Computed values

According to HSE06, C on As's site next to a vacancy of Al in zinc-blende AlAs [F-43m] (remark: C_As–v_Al(0) can rearrange into a lower defect; C_As–v_Al can rearrange into a lower defect; shallow levels aren't counted) has a most positive stable charge state of 0 e.
At the r2SCAN with HSE06 band edges level, interstitial Th in Th₂O₉P₂ [Cmce] shows an emission linewidth at room temperature for hole capture by the +1 charge state of 0.71 eV.
At the r2SCAN+rVV10 level, C₆H₂Cl₄InN₂S₄(010) [Cmcm] (2 N termination above 4 S and 2 Cl, from the bulk band edges) shows an E_vac − E_CBM of 5.00 eV.
At the r2SCAN level, Sr on La's site next to Zr on La's site in hexagonal La2O3 [P-3m1] (remark: the host may rearrange around Sr_La–Zr_La(-1)) shows a charge-state transition level (0/-1) referenced to the VBM of 4.13 eV and a charge-state transition level (-1/-2) referenced to the VBM of 4.16 eV.
At the r2SCAN level, Sr3ZnTa2O9 [P-3m1] shows a mean atomic volume of 12.9 Å3/atom.
At the r2SCAN+rVV10 level, a self-trapped hole in TlLiHPO₃ [C2] shows a polaron stabilization energy of 0.78 eV, a level energy relative to the VBM (E − E_VBM) of 2.13 eV, an energy cost of the lattice distortion of 1.35 eV and a hopping barrier of 0.33 eV.
According to r2SCAN with HSE06 band edges, the H interstitial in TaScO₄ [Pnc2] (in the growth limit that most favours this defect) (remark: further charges may be stable) has an E_form at the VBM (q = +1) of -2.34 eV and an E_form at the VBM (q = -1) of 6.85 eV.
According to r2SCAN with HSE06 band edges, a N atom occupying a S lattice site in PbFCl-type NdSF (in the growth limit that most favours this defect) (remark: further charges may be stable) has an E_form at the VBM (q = +3) of 0.75 eV, an E_form at the VBM (q = +2) of 0.38 eV, an E_form at the VBM (q = +1) of 1.34 eV, an E_form at the VBM (q = 0) of 2.22 eV and an E_form at the VBM (q = -1) of 3.43 eV.
At the HSE06 level, Rb₂Se₂(112̄0) [P6̄2m] (2 Rb termination above Rb and 6 Se, from the bulk band edges) shows an E_vac − E_CBM of 1.50 eV.
At the r2SCAN level, HfRb₂F₆(101̄0) [P3̄m1] (Rb termination above F) shows a half the trace of the surface stress tensor (tensile positive) of 0.1 N/m.
At the r2SCAN level, CuMn₃Ca₂Ge₄(101) [P4̄m2] (a half-occupied layer of Ca termination above 2 Mn) shows a workfunction of 2.82 eV.
According to HSE06, Ca₂SrBaTe₄(101̄) [P2/m] (Te termination above SrCa, from the bulk band edges) has an ionization potential of 4.96 eV.
At the r2SCAN level, MgB₂O₄(100) [C2/c] (B termination above 2 O) shows a vertical relaxation of surface boron (negative towards the centre of the slab) of -0.31 Å.
According to r2SCAN+rVV10 with HSE06 band edges, antisite Te on the Zn sublattice in ZnCdTe₂ [Cm] (2a site at x = 0.49, y = 0, z = 0.49, growth conditions giving the lowest defect formation energy) has an E_form (EF at midgap) of 1.31 eV.
At the r2SCAN level, CrCuSe₂(101̄1) [R3m] (Se termination above Cu and, on the other side, Se termination above Cr) shows an average surface energy of 0.60 J/m² and an isotropic part of the mean tensile surface stress of 0.4 N/m.
At the r2SCAN with HSE06 band edges level, CaBa₃Si₂ [Ibam] shows a p-type pinning level above the valence band edge of -0.28 eV and an n-type Fermi-level limit below the conduction band edge of -0.70 eV.
According to r2SCAN, interstitial Ti (Tiᵢ) diffusion in wurtzite GaN (3+ charge state, unpaired electrons: 1) has a migration energy in the (0 0 1) plane of 1.90 eV and a 3D migration energy Em (upper bound) of 2.14 eV.
According to DD-RSH-CAM, the H interstitial in Mg₃Se₂S [Cc] has a charge-state transition level (+1/-1) referenced to the VBM of 2.77 eV and a charge-state transition level (+1/-1) under the CBM of 2.04 eV.
At the r2SCAN with HSE06 band edges level, a Ba atom occupying a K lattice site in Th₂NaK₃O₆ [C2/c] (8f site at (0.23, 0.08, 0.5), most favorable growth conditions for the defect) (remark: further charges may be stable) shows an E_form at the VBM (q = +1) of -3.04 eV and an E_form at the VBM (q = -1) of 7.31 eV.
At the r2SCAN+rVV10 with HSE06 band edges level, the Te vacancy in Sr₃Te₂S [I4/mmm] (in the growth limit that most favours this defect) (remark: further charges may be stable) shows an E_form (EF at midgap) of -0.42 eV.
According to r2SCAN+rVV10, Nb₂TlPS₁₀ [Pc] has a formation energy of -0.72 eV atom⁻¹.
According to r2SCAN, the (101) surface of Ba3Y2O6 [I4/mmm] (ending in O over Y) has a vertical relaxation of surface oxygen (negative towards the centre of the slab) of -0.03 Å.
According to r2SCAN, O and S on each other's sites in Cd₂OS [I4̄2d] (charge: 0) has a formation energy of a pair of neighbouring anti-site defects of 0.32 eV.
At the HSE06 level, the Ba vacancy in Ba₂Ge [Pnma] (4c position, (x, y, z) = (0.02, 0.25, 0.17)) shows a charge-state transition level (0/-1) referenced to the VBM of 0.00 eV, a charge-state transition level (0/-1) under the CBM of 0.31 eV, a charge-state transition level (-1/-2) referenced to the VBM of 0.02 eV and a charge-state transition level (-1/-2) under the CBM of 0.29 eV.